formula  system  functional  remark  result
Si-terminated IrSi(011) slab with Pt substituted at one Si site 4.5 Å below the surface  cell edges b₀ < a₀ < c₀  BEEF-vdW on rescaled rev-vdW-DF2 geometries  the same calculation in rev-vdW-DF2 missed its lab check on pure metals; a whole plane shifted sideways, so it may depend on the slab's size  substitution energy (Pt taken from solid Pt, Si returned to solid Si) 3.03 eV
Al-terminated RuAl(100) slab with Pd substituted at one Al site 2.8 Å below the surface  -  rev-vdW-DF2  this method missed its lab check on pure metals  substitution energy (Pd taken from solid Pd, Al returned to solid Al) 1.99 eV; segregation energy (from the like site 5.8 Å deep, negative if this site is favored) -0.27 eV
substitutional P at the Mo site 4.6 Å below the Si-terminated (101̄1) surface of hexagonal MoSi₂  -  BEEF-vdW on rescaled rev-vdW-DF2 geometries  the same calculation in rev-vdW-DF2 missed its lab check on pure metals  substitution energy (P taken from gaseous PH3 minus 3/2 H2, Mo returned to solid Mo) 4.20 eV
one tin atom replacing titanium at a lattice site 4.2 Å below the terminating aluminum layer of the gamma-phase TiAl (110) surface  (hkl) based on the 4-atom cell  rev-vdW-DF2  this method missed its lab check on pure metals  substitution energy (Sn taken from solid α-Sn, Ti returned to solid Ti) 0.85 eV
Si-terminated NiSi₂(111) slab with Nb substituted at one Si site 3.0 Å below the surface  -  r2SCAN+rVV10 on rescaled rev-vdW-DF2 geometries  the same calculation in rev-vdW-DF2 missed its lab check on pure metals  substitution energy (Nb taken from solid Nb, Si returned to solid Si) 0.63 eV; segregation energy (from the like site 4.6 Å deep, negative if this site is favored) -0.24 eV
substitutional S at the Ti site 1.0 Å below the Si-terminated C54-TiSi₂(111) surface  a < b < c setting, S relaxes off-site  BEEF-vdW on rescaled rev-vdW-DF2 geometries  the same calculation in rev-vdW-DF2 missed its lab check on pure metals; the clean surface is partly reconstructed; metastable, as the impurity lies lower away from the site  substitution energy (S taken from gaseous H2S minus H2, Ti returned to solid Ti) 1.41 eV; segregation energy (from the like site 4.7 Å deep, negative if this site is favored) -2.64 eV
germanium replacing one silicon atom in the topmost atomic plane of the cobalt/silicon-terminated (110) surface of CoSi₂  -  r2SCAN+rVV10 on rescaled rev-vdW-DF2 geometries  the same calculation in rev-vdW-DF2 missed its lab check on pure metals  substitution energy (Ge taken from solid Ge, Si returned to solid Si) 0.12 eV; segregation energy (from the like site 3.8 Å deep, negative if this site is favored) -0.60 eV
Al-terminated Al₃Ti(110) slab with Ta substituted at one Al site 4.0 Å below the surface  -  rev-vdW-DF2  this method missed its lab check on pure metals  substitution energy (Ta taken from solid Ta, Al returned to solid Al) 0.63 eV
Zn substituting for one Ni atom at a depth of 2.1 Å in Al/Ni-terminated NiAl(110)  -  RPBE on rescaled rev-vdW-DF2 geometries  the same calculation in rev-vdW-DF2 missed its lab check on pure metals  substitution energy (Zn taken from solid Zn, Ni returned to ferromagnetic solid Ni) 1.27 eV; segregation energy (from the like site 4.2 Å deep, negative if this site is favored) -0.22 eV
Sb in place of one Rh atom 1.2 Å below the Rh(110) surface  -  RPBE on rescaled rev-vdW-DF2 geometries  the same calculation in rev-vdW-DF2 missed its lab check on pure metals  substitution energy (Sb taken from gaseous SbH3 minus 3/2 H2, Rh returned to solid Rh) -2.06 eV; segregation energy (from the like site 5.2 Å deep, negative if this site is favored) -0.68 eV
C replacing one Si atom at a depth of 3.1 Å in Ni-terminated δ-Ni₂Si(100)  cell edges b₀ < a₀ < c₀  BEEF-vdW on rescaled rev-vdW-DF2 geometries  the same calculation in rev-vdW-DF2 missed its lab check on pure metals; the clean slab may be magnetic  substitution energy (C taken from gaseous CH4 minus 2 H2, Si returned to solid Si) 4.45 eV
In in place of one Rh atom 2.3 Å below the Al/Rh-terminated RhAl(110) surface  -  rev-vdW-DF2  this method missed its lab check on pure metals; metastable, as a structure with a displaced host atom lies over 1 eV lower  substitution energy (In taken from gaseous InH3 minus 3/2 H2, Rh returned to solid Rh) 0.87 eV; segregation energy (from the like site 4.3 Å deep, negative if this site is favored) -0.96 eV
N in place of one Al atom 4.9 Å below the Al/Sc-terminated Al3Sc(111) surface  N relaxes off the site  r2SCAN+rVV10 on rescaled rev-vdW-DF2 geometries  the same calculation in rev-vdW-DF2 missed its lab check on pure metals  substitution energy (N taken from gaseous NH3 minus 3/2 H2, Al returned to solid Al) 1.01 eV
Pd(100) slab with a single F-for-Pd substitution at 1.9 Å depth  -  r2SCAN+rVV10 on rescaled rev-vdW-DF2 geometries  the same calculation in rev-vdW-DF2 missed its lab check on pure metals; metastable, as the impurity lies over 1 eV lower away from the site  substitution energy (F taken from gaseous HF minus ½ H2, Pd returned to solid Pd) 2.58 eV; segregation energy (from the like site 3.9 Å deep, negative if this site is favored) 0.07 eV
Ti substituting for one Al atom in the outermost atomic layer of Al-terminated θ-CuAl₂(001)  -  rev-vdW-DF2  this method missed its lab check on pure metals  substitution energy (Ti taken from solid Ti, Al returned to solid Al) 0.31 eV; segregation energy (from the like site 4.7 Å deep, negative if this site is favored) 0.60 eV
Ru(101̄0) slab with a single Ag-for-Ru substitution at 4.6 Å depth  -  rev-vdW-DF2  this method missed its lab check on pure metals  substitution energy (Ag taken from solid Ag, Ru returned to solid Ru) 1.73 eV
Si-terminated PtSi(011) with one Pt atom 1.0 Å below the surface replaced by Sn  unit cell with b < a < c, Sn leaves the site during geometry optimization  rev-vdW-DF2  this method missed its lab check on pure metals  substitution energy (Sn taken from solid α-Sn, Pt returned to solid Pt) 1.03 eV
Cu(110) slab with a single Sb-for-Cu substitution at 3.7 Å depth  -  BEEF-vdW on rescaled rev-vdW-DF2 geometries  the same calculation in rev-vdW-DF2 missed its lab check on pure metals  substitution energy (Sb taken from gaseous SbH3 minus 3/2 H2, Cu returned to solid Cu) -0.73 eV
Sn in place of one Si atom 3.0 Å below the Co/Si-terminated CoSi(100) surface  -  RPBE on rescaled rev-vdW-DF2 geometries  the same calculation in rev-vdW-DF2 missed its lab check on pure metals; the clean slab may be magnetic  substitution energy (Sn taken from solid α-Sn, Si returned to solid Si) 2.42 eV
one gallium atom incorporated on the tungsten sublattice of tetragonal WSi₂ at 1.2 Å below the silicon-terminated (112) face  Ga displaced from the lattice site after relaxation  r2SCAN+rVV10 on rescaled rev-vdW-DF2 geometries  the same calculation in rev-vdW-DF2 missed its lab check on pure metals  substitution energy (Ga taken from gaseous GaH3 minus 3/2 H2, W returned to solid W) 0.90 eV; segregation energy (from the like site 5.1 Å deep, negative if this site is favored) -1.06 eV
one titanium atom replacing a host atom 1.9 Å beneath the (0001) face of ferromagnetic cobalt  -  rev-vdW-DF2  this method missed its lab check on pure metals  substitution energy (Ti taken from solid Ti, Co returned to ferromagnetic solid Co) -0.71 eV; segregation energy (from the like site 4.0 Å deep, negative if this site is favored) -0.06 eV
Nb substituting for one Si atom at a depth of 0.3 Å in Ni/Si-terminated NiSi(111)  unit cell with b < a < c, Nb leaves the site during geometry optimization  r2SCAN+rVV10 on rescaled rev-vdW-DF2 geometries  the same calculation in rev-vdW-DF2 missed its lab check on pure metals  substitution energy (Nb taken from solid Nb, Si returned to solid Si) 0.92 eV; segregation energy (from the like site 4.9 Å deep, negative if this site is favored) -0.75 eV
Ta in place of one Si atom in the top plane of the Ru/Si-terminated CsCl-type RuSi(110) surface  -  r2SCAN+rVV10 on rescaled rev-vdW-DF2 geometries  the same calculation in rev-vdW-DF2 missed its lab check on pure metals  substitution energy (Ta taken from solid Ta, Si returned to solid Si) 0.51 eV; segregation energy (from the like site 4.2 Å deep, negative if this site is favored) 0.08 eV
Al(111) slab with a single O-for-Al substitution at 2.4 Å depth  O displaced from the lattice site after relaxation  r2SCAN+rVV10 on rescaled rev-vdW-DF2 geometries  the same calculation in rev-vdW-DF2 missed its lab check on pure metals; metastable, as the impurity lies lower away from the site  substitution energy (O taken from gaseous H2O minus H2, Al returned to solid Al) -0.73 eV; segregation energy (from the like site 4.7 Å deep, negative if this site is favored) -0.22 eV
Si-terminated NbSi₂(101̄2) with one Nb atom 1.2 Å below the surface replaced by As  As displaced from the lattice site after relaxation  r2SCAN+rVV10 on rescaled rev-vdW-DF2 geometries  the same calculation in rev-vdW-DF2 missed its lab check on pure metals; metastable, as a structure with a displaced host atom lies lower  substitution energy (As taken from gaseous AsH3 minus 3/2 H2, Nb returned to solid Nb) 1.98 eV
O substituting for one Ir atom at a depth of 4.4 Å in Al/Ir-terminated IrAl(110)  O displaced from the lattice site after relaxation  RPBE on rescaled rev-vdW-DF2 geometries  the same calculation in rev-vdW-DF2 missed its lab check on pure metals  substitution energy (O taken from gaseous H2O minus H2, Ir returned to solid Ir) 2.78 eV
Pt in place of one Si atom in the top plane of the Si-terminated MnP-type RhSi(011) surface  axes b < a < c  RPBE on rescaled rev-vdW-DF2 geometries  the same calculation in rev-vdW-DF2 missed its lab check on pure metals  substitution energy (Pt taken from solid Pt, Si returned to solid Si) 1.79 eV; segregation energy (from the like site 4.2 Å deep, negative if this site is favored) -1.11 eV
Si-terminated ZrSi₂(021) with one Zr atom 4.3 Å below the surface replaced by W  axes c < a < b  BEEF-vdW on rescaled rev-vdW-DF2 geometries  the same calculation in rev-vdW-DF2 missed its lab check on pure metals  substitution energy (W taken from solid W, Zr returned to solid Zr) 2.25 eV; segregation energy (from the like site 4.6 Å deep, negative if this site is favored) -0.04 eV
F in place of one Mo atom 4.0 Å below the stepped Mo(321) surface  F relaxes off the site  rev-vdW-DF2  this method missed its lab check on pure metals  substitution energy (F taken from gaseous HF minus ½ H2, Mo returned to solid Mo) 3.66 eV
Cu on Ta's site in amorphous Ta2N  mean over sites  PBEsol on r2SCAN geometries  not checked against measurements; a learned potential made the glass  substitution energy (against bulk Cu and bulk Ta) 1.66 eV
Ta(110) slab with a single W-for-Ta substitution at 4.6 Å depth  -  RPBE on rescaled rev-vdW-DF2 geometries  the same calculation in rev-vdW-DF2 missed its lab check on pure metals  substitution energy (W taken from solid W, Ta returned to solid Ta) -0.19 eV
single substitutional Ge impurity in the surface plane of W(110)  -  rev-vdW-DF2  this method missed its lab check on pure metals  substitution energy (Ge taken from solid Ge, W returned to solid W) -1.14 eV; segregation energy (from the like site 4.4 Å deep, negative if this site is favored) -2.27 eV